Ruddlesden-Popper Sr2TiO4, (001) film at -3% biaxial strain, space group Cmce, the ideal Ruddlesden-Popper cell's axes a ≤ b, single domain at 0 K and fixed strain / PBEsol (remark: the same calculation in r2SCAN+rVV10 missed its lab check) / out-of-plane dielectric constant between fields of ±1 MV/cm: 24.2 / out-of-plane induced polarization at 1 MV/cm: 2.06 μC/cm2 / out-of-plane energy storage density at 1 MV/cm: 1.02 J/cm³
perovskite-phase SrTiO₃ with Cd occupying 1 of the Sr sites in 8 formula units, P4̄m2, fully optimized at zero pressure, pseudocubic axes ordered a ≤ b ≤ c, single-domain fixed-cell response at 0 K / LDA (remark: the same calculation in r2SCAN+rVV10 missed its lab check; functionals disagree on whether it's polar; omits the quantum motion that keeps real SrTiO3 non-polar) / large-signal ε_r (E ∥ c, ±1 MV/cm): 174 / field-induced polarization at 1 MV/cm along the c axis: 15.36 μC/cm2 / energy stored per unit volume in a 1 MV/cm field parallel to c: 5.88 J/cm³
perovskite CaTiO3, (001) film clamped to the lattice of LaNiO3, space group P21/m, pseudocubic axes a ≤ b, single domain at 0 K and fixed strain / r2SCAN+rVV10 with PBEsol's Born charges and ε∞ (remark: this method missed its lab check; r2SCAN+rVV10 overestimates undoped CaTiO3's permittivity) / out-of-plane dielectric constant between fields of ±1 MV/cm: 192 / out-of-plane induced polarization at 1 MV/cm: 16.94 μC/cm2 / out-of-plane energy storage density at 1 MV/cm: 5.72 J/cm³
perovskite-type SrTiO₃ in which yttrium replaces 3 of the strontium atoms and aluminum replaces 3 of the titanium atoms in 8 formula units, one SQS supercell relaxed to zero stress, P1 symmetry, a_pc ≤ b_pc ≤ c_pc, monodomain, fixed-strain response at T = 0 K / LDA (remark: the same calculation in r2SCAN+rVV10 missed its lab check; the cell is polar, so this may be a frozen ferroelectric's response; omits the quantum motion that keeps real SrTiO3 non-polar) / relative permittivity ε_r in the a direction from the D–E chord between ±1 MV/cm: 66.3 / P(1 MV/cm) − P(0) along a in the stiffer sense: 5.71 μC/cm2 / ESD at 1 MV/cm along a (stiffer bias polarity): 2.74 J/cm³ / a-axis polarisation induced by a field of 1 MV/cm in the more polarisable sense: 5.86 μC/cm2 / energy storage density at 1 MV/cm along the a axis, in the softer sense: 2.82 J/cm³
rutile TiO2 with 1 Te for Ti in 16 formula units, stress-free, space group Fmm2, the ideal rutile cell's axes a ≤ b, single domain at 0 K and fixed strain / LDA (remark: the same calculation in r2SCAN+rVV10 missed its lab check; functionals disagree on how polar it is; undoped rutile TiO2 comes out much too soft) / large-signal ε_r (E ∥ c, ±1 MV/cm): 292 / field-induced polarization at 1 MV/cm along the c axis: 25.78 μC/cm2 / energy stored per unit volume in a 1 MV/cm field parallel to c: 9.91 J/cm³
rutile cell of 8 TiO₂ formula units with 2 Ti replaced with Sc and 2 Li inserted interstitially, lowest-energy configuration found, relaxed to zero stress, space group C2, ideal rutile axes with a ≤ b, single domain at 0 K and constant strain / PBEsol (remark: the same calculation in r2SCAN+rVV10 missed its lab check; the cell is polar, so this may be a frozen ferroelectric's response; undoped rutile TiO2 comes out much too soft) / large-signal ε_r (E ∥ c, ±1 MV/cm): 85.9 / polarization change ΔP from 0 to 1 MV/cm along the stiffer of the ±c directions: 6.41 μC/cm2 / dielectric energy density at 1 MV/cm along the stiffer of the ±c directions: 3.10 J/cm³ / polarization change ΔP from 0 to 1 MV/cm along the softer of the ±c directions: 8.64 μC/cm2 / stored energy density W at E = 1 MV/cm (E ∥ c, softer sense): 4.61 J/cm³
perovskite phase of LaScO₃, (001)-oriented film under +2% biaxial strain, space group P21/m, pseudocubic axes with a ≤ b, single domain, 0 K, constant strain / PBEsol (remark: not checked against measurements) / out-of-plane dielectric constant between fields of ±1 MV/cm: 29.7 / out-of-plane induced polarization at 1 MV/cm: 2.54 μC/cm2 / out-of-plane energy storage density at 1 MV/cm: 1.27 J/cm³
rutile TiO₂ with 1 Ti replaced by Ge in a supercell of 8 formula units, fully strained (101) epi film on IrO₂, SG P1̄, ideal rutile axes, single domain, 0 K, const. strain / PBEsol (remark: the same calculation in r2SCAN+rVV10 missed its lab check; undoped rutile TiO2 comes out much too soft) / out-of-plane dielectric constant between fields of ±1 MV/cm: 158 / out-of-plane induced polarization at 1 MV/cm: 13.89 μC/cm2 / out-of-plane energy storage density at 1 MV/cm: 6.55 J/cm³
perovskite-type CaTiO₃ in which yttrium replaces 4 of the calcium atoms and aluminum replaces 4 of the titanium atoms in 8 formula units, one SQS supercell relaxed to zero stress, P1 symmetry, a_pc ≤ b_pc ≤ c_pc, monodomain, fixed-strain response at T = 0 K / PBEsol (remark: the same calculation in r2SCAN+rVV10 missed its lab check; the perovskite cell's tilts and polarity may come from its cation order; the cell is polar, so this may be a frozen ferroelectric's response; r2SCAN+rVV10 overestimates undoped CaTiO3's permittivity) / relative permittivity ε_r in the a direction from the D–E chord between ±1 MV/cm: 38.8 / P(1 MV/cm) − P(0) along a in the stiffer sense: 3.32 μC/cm2 / ESD at 1 MV/cm along a (stiffer bias polarity): 1.64 J/cm³ / a-axis polarisation induced by a field of 1 MV/cm in the more polarisable sense: 3.37 μC/cm2 / energy storage density at 1 MV/cm along the a axis, in the softer sense: 1.67 J/cm³
periodic (110) heterostructure of rutile-structured TiO₂ and ZrO₂, 3 and 1 cation planes in turn, stress-free, space group Pm, the ideal rutile cell's axes a ≤ b, single domain at 0 K and fixed strain / PBEsol (remark: the same calculation in r2SCAN+rVV10 missed its lab check; the rutile cell can't hold a distortion that may lower it; functionals give different space groups; the cell is polar, so this may be a frozen ferroelectric's response; undoped rutile TiO2 comes out much too soft) / effective dielectric permittivity across the layers for a field swing of ±1 MV/cm: 111 / induced polarization P_ind (1 MV/cm, E ⊥ layers): 9.70 μC/cm2 / out-of-plane ESD at 1 MV/cm: 4.65 J/cm³
perovskite phase of SrTiO₃, (111) film at +2% biaxial strain, space group Cc, pseudocubic axes a ≤ b ≤ c, single domain at 0 K and fixed strain / PBEsol (remark: the same calculation in r2SCAN+rVV10 missed its lab check; functionals give different space groups; seems to include a switch that may be irreversible; the cell is polar, so this may be a frozen ferroelectric's response; omits the quantum motion that keeps real SrTiO3 non-polar) / out-of-plane dielectric constant between fields of ±1 MV/cm: 298 / through-thickness polarization induced by a 1 MV/cm field (polarity with the weaker response): 24.40 μC/cm2 / stored energy density U (E = 1 MV/cm, out of plane, stiffer polarity): 4.72 J/cm³
Zr-doped anatase TiO₂ (1 Zr replacing Ti per 8 f.u.), (001) film at -2% biaxial strain, space group P1, the ideal anatase cell's axes a ≤ b, single domain at 0 K and fixed strain / r2SCAN+rVV10 with PBEsol's Born charges and ε∞ (remark: this method missed its lab check) / out-of-plane dielectric constant between fields of ±1 MV/cm: 25.8 / through-thickness polarization induced by a 1 MV/cm field (polarity with the weaker response): 2.20 μC/cm2 / stored energy density U (E = 1 MV/cm, out of plane, stiffer polarity): 1.09 J/cm³
perovskite SrHfO3 with 1 Mg for Hf and 2 Nb for Hf in 8 formula units, lowest arrangement found, stress-free, space group P-1, pseudocubic axes a ≤ b ≤ c, single domain at 0 K and fixed strain / PBEsol (remark: not checked against measurements) / relative permittivity ε_r in the a direction from the D–E chord between ±1 MV/cm: 40.3 / change in a-axis polarization from 0 to 1 MV/cm: 3.48 μC/cm2 / W_st (1 MV/cm, E ∥ a): 1.73 J/cm³
perovskite phase of PbTiO₃, (001) film at +3% biaxial strain, space group Pmc21, pseudocubic axes a ≤ b, single domain at 0 K and fixed strain / PBEsol (remark: the same calculation in r2SCAN+rVV10 missed its lab check; functionals give different space groups; the cell is polar, so this may be a frozen ferroelectric's response) / out-of-plane dielectric constant between fields of ±1 MV/cm: 82.9 / out-of-plane induced polarization at 1 MV/cm: 7.25 μC/cm2 / out-of-plane energy storage density at 1 MV/cm: 3.57 J/cm³
anatase TiO2 with 4 Ta for Ti and 1 Ti vacancy in 16 formula units, lowest arrangement found, stress-free, space group P-4m2, the ideal anatase cell's axes a ≤ b, single domain at 0 K and fixed strain / r2SCAN+rVV10 with PBEsol's Born charges and ε∞ (remark: this method missed its lab check; functionals disagree on whether it's polar) / dielectric constant along b between fields of ±1 MV/cm: 87.6 / induced polarisation along the b axis at 1 MV/cm: 7.67 μC/cm2 / energy stored per unit volume in a 1 MV/cm field parallel to b: 3.46 J/cm³
rutile TiO₂, (100) film clamped to the lattice of RhO2, space group Pnn2, the ideal rutile cell's axes, single domain at 0 K and fixed strain / LDA (remark: the same calculation in r2SCAN+rVV10 missed its lab check; the cell is polar, so this may be a frozen ferroelectric's response; undoped rutile TiO2 comes out much too soft) / out-of-plane dielectric constant between fields of ±1 MV/cm: 144 / out-of-plane induced polarization at 1 MV/cm: 12.64 μC/cm2 / out-of-plane energy storage density at 1 MV/cm: 6.42 J/cm³
periodic (001) heterostructure of rutile-structured TiO₂ and ZrO₂, 7 and 1 cation planes in turn, stress-free, space group Pmna, the ideal rutile cell's axes a ≤ b, single domain at 0 K and fixed strain / LDA (remark: the same calculation in r2SCAN+rVV10 missed its lab check; one mode may be slightly unstable; undoped rutile TiO2 comes out much too soft) / effective dielectric permittivity across the layers for a field swing of ±1 MV/cm: 208 / induced polarization P_ind (1 MV/cm, E ⊥ layers): 18.32 μC/cm2 / out-of-plane ESD at 1 MV/cm: 8.68 J/cm³
periodic (100) heterostructure of rutile-structured TiO₂ and GeO₂, 5/1 cation-layer stacking, stress-free P2/m structure, axes of ideal rutile, monodomain, clamped-cell response at 0 K / r2SCAN+rVV10 with PBEsol's Born charges and ε∞ (remark: this method missed its lab check; undoped rutile TiO2 comes out much too soft) / effective dielectric permittivity across the layers for a field swing of ±1 MV/cm: 67.5 / induced polarization P_ind (1 MV/cm, E ⊥ layers): 5.89 μC/cm2 / out-of-plane ESD at 1 MV/cm: 2.93 J/cm³
Ruddlesden-Popper Sr3Ti2O7 with 4 Pb for Sr in 2 formula units, lowest arrangement found, stress-free, space group C2/m, the ideal Ruddlesden-Popper cell's axes a ≤ b, single domain at 0 K and fixed strain / r2SCAN+rVV10 with PBEsol's Born charges and ε∞ (remark: this method missed its lab check; functionals give different space groups) / large-signal ε_r (E ∥ c, ±1 MV/cm): 69.0 / field-induced polarization at 1 MV/cm along the c axis: 6.02 μC/cm2 / energy stored per unit volume in a 1 MV/cm field parallel to c: 3.00 J/cm³
rock-salt CaO, stress-free, space group Fm-3m, pseudocubic axes a ≤ b ≤ c, single domain at 0 K and fixed strain / LDA (remark: not checked against measurements) / large-signal ε_r (E ∥ c, ±1 MV/cm): 14.9 / field-induced polarization at 1 MV/cm along the c axis: 1.23 μC/cm2 / energy stored per unit volume in a 1 MV/cm field parallel to c: 0.62 J/cm³
perovskite-phase SrTiO₃ with Ca occupying 4 of the Sr sites in 8 formula units, one quasi-random cell, (001) film at +3% biaxial strain, space group Pm, pseudocubic axes a ≤ b, single domain at 0 K and fixed strain / r2SCAN+rVV10 with PBEsol's Born charges and ε∞ (remark: this method missed its lab check; the perovskite cell's tilts and polarity may come from its cation order; for one orientation of the dopants; the cell is polar, so this may be a frozen ferroelectric's response; omits the quantum motion that keeps real SrTiO3 non-polar) / out-of-plane dielectric constant between fields of ±1 MV/cm: 46.8 / out-of-plane induced polarization at 1 MV/cm: 4.06 μC/cm2 / out-of-plane energy storage density at 1 MV/cm: 2.02 J/cm³
rutile TiO₂, (110) film at +3% biaxial strain, space group Ima2, the ideal rutile cell's axes a ≤ b, single domain at 0 K and fixed strain / PBEsol (remark: the same calculation in r2SCAN+rVV10 missed its lab check; the cell is polar, so this may be a frozen ferroelectric's response; undoped rutile TiO2 comes out much too soft) / out-of-plane dielectric constant between fields of ±1 MV/cm: 106 / out-of-plane induced polarization at 1 MV/cm: 9.29 μC/cm2 / out-of-plane energy storage density at 1 MV/cm: 4.56 J/cm³
Ruddlesden-Popper Sr3Ti2O7, (001) film at -1% biaxial strain, space group I4/mmm, the ideal Ruddlesden-Popper cell's axes a ≤ b, single domain at 0 K and fixed strain / LDA (remark: the same calculation in r2SCAN+rVV10 missed its lab check; its symmetry isn't settled) / out-of-plane dielectric constant between fields of ±1 MV/cm: 29.8 / out-of-plane induced polarization at 1 MV/cm: 2.55 μC/cm2 / out-of-plane energy storage density at 1 MV/cm: 1.27 J/cm³
perovskite-phase BaTiO₃ with Sn occupying 5 of the Ti sites in 8 formula units, one quasi-random cell, stress-free, space group Amm2, pseudocubic axes a ≤ b ≤ c, single domain at 0 K and fixed strain / PBEsol (remark: not checked against measurements) / relative permittivity ε_r in the a direction from the D–E chord between ±1 MV/cm: 30.2 / change in a-axis polarization from 0 to 1 MV/cm: 2.58 μC/cm2 / W_st (1 MV/cm, E ∥ a): 1.29 J/cm³
rutile cell of 8 TiO₂ formula units with 2 Ti replaced with Al and 1 O atom removed, lowest arrangement found, (101) film strained 50% of the way to the lattice of SnO2, space group P1, the ideal rutile cell's axes, single domain at 0 K and fixed strain / PBEsol (remark: the same calculation in r2SCAN+rVV10 missed its lab check; the cell is polar, so this may be a frozen ferroelectric's response; undoped rutile TiO2 comes out much too soft) / out-of-plane dielectric constant between fields of ±1 MV/cm: 75.5 / through-thickness polarization induced by a 1 MV/cm field (polarity with the weaker response): 6.20 μC/cm2 / stored energy density U (E = 1 MV/cm, out of plane, stiffer polarity): 2.99 J/cm³
periodic (110) heterostructure of rutile-structured TiO₂ and SnO₂, 2 cation layers alternating with 1, unstressed P2/m phase, parent rutile axes with a ≤ b, single-domain state at 0 K, strain held fixed / r2SCAN+rVV10 with PBEsol's Born charges and ε∞ (remark: this method missed its lab check; the rutile cell can't hold a distortion that may lower it; undoped rutile TiO2 comes out much too soft) / effective dielectric permittivity across the layers for a field swing of ±1 MV/cm: 32.9 / induced polarization P_ind (1 MV/cm, E ⊥ layers): 2.83 μC/cm2 / out-of-plane ESD at 1 MV/cm: 1.41 J/cm³
perovskite phase of GdScO₃, (001)-oriented film under -1% biaxial strain, space group P21/m, pseudocubic axes with a ≤ b, single domain, 0 K, constant strain / r2SCAN+rVV10 with PBEsol's Born charges and ε∞ (remark: not checked against measurements) / out-of-plane dielectric constant between fields of ±1 MV/cm: 24.5 / out-of-plane induced polarization at 1 MV/cm: 2.08 μC/cm2 / out-of-plane energy storage density at 1 MV/cm: 1.04 J/cm³
rutile TiO₂ with 1 Ti replaced by Lu and 1 O by F in a supercell of 8 formula units, stress-free orthorhombic cell (Imm2), most stable ordering examined, axes of the rutile prototype with a ≤ b, constant-strain values for one domain at 0 K / r2SCAN+rVV10 with PBEsol's Born charges and ε∞ (remark: this method missed its lab check; undoped rutile TiO2 comes out much too soft) / dielectric constant along b between fields of ±1 MV/cm: 94.0 / change in b-axis polarization from 0 to 1 MV/cm, for the stiffer sign of the field: 8.19 μC/cm2 / stored energy density U under an electric field of 1 MV/cm in the less polarizable sense along b: 4.07 J/cm³ / induced dipole moment per unit volume at 1 MV/cm along the dielectrically softer sense of b: 8.28 μC/cm2 / charged energy density for a b-axis field of 1 MV/cm with the dielectrically softer polarity: 4.10 J/cm³
La-substituted SrHfO₃ perovskite (2 La replacing Sr, 1 Sr vacancy, 8-f.u. cell), minimum-energy configuration among those sampled, fully optimized, Pm symmetry, a ≤ b ≤ c in pseudocubic notation, monodomain, clamped-cell response at 0 K / LDA (remark: not checked against measurements) / relative permittivity ε_r in the a direction from the D–E chord between ±1 MV/cm: 30.3 / P(1 MV/cm) − P(0) along a in the stiffer sense: 2.54 μC/cm2 / ESD at 1 MV/cm along a (stiffer bias polarity): 1.26 J/cm³ / a-axis polarisation induced by a field of 1 MV/cm in the more polarisable sense: 2.65 μC/cm2 / energy storage density at 1 MV/cm along the a axis, in the softer sense: 1.34 J/cm³
perovskite-phase SrTiO₃ with Hf occupying 1 of the Ti sites in 4 formula units, (111) film at +2% biaxial strain, space group P1, pseudocubic axes a ≤ b ≤ c, single domain at 0 K and fixed strain / r2SCAN+rVV10 with PBEsol's Born charges and ε∞ (remark: this method missed its lab check; for one orientation of the dopants; the cell is polar, so this may be a frozen ferroelectric's response; omits the quantum motion that keeps real SrTiO3 non-polar) / out-of-plane dielectric constant between fields of ±1 MV/cm: 67.0 / through-thickness polarization induced by a 1 MV/cm field (polarity with the weaker response): 5.78 μC/cm2 / stored energy density U (E = 1 MV/cm, out of plane, stiffer polarity): 2.94 J/cm³
perovskite phase of BaSnO₃, (001)-oriented film under -1% biaxial strain, space group I4/mcm, pseudocubic axes with a ≤ b, single domain, 0 K, constant strain / PBEsol (remark: not checked against measurements; functionals give different space groups) / out-of-plane dielectric constant between fields of ±1 MV/cm: 21.3 / out-of-plane induced polarization at 1 MV/cm: 1.80 μC/cm2 / out-of-plane energy storage density at 1 MV/cm: 0.90 J/cm³
rutile cell of 16 TiO₂ formula units with 2 Ti replaced with Al and 1 O atom removed, lowest arrangement found, (001) film at -1% biaxial strain, space group Fmm2, the ideal rutile cell's axes a ≤ b, single domain at 0 K and fixed strain / r2SCAN+rVV10 with PBEsol's Born charges and ε∞ (remark: this method missed its lab check; the rutile cell can't hold a distortion that may lower it; functionals disagree on whether it's polar; the cell is polar, so this may be a frozen ferroelectric's response; undoped rutile TiO2 comes out much too soft) / out-of-plane dielectric constant between fields of ±1 MV/cm: 202 / out-of-plane induced polarization at 1 MV/cm: 17.77 μC/cm2 / out-of-plane energy storage density at 1 MV/cm: 6.78 J/cm³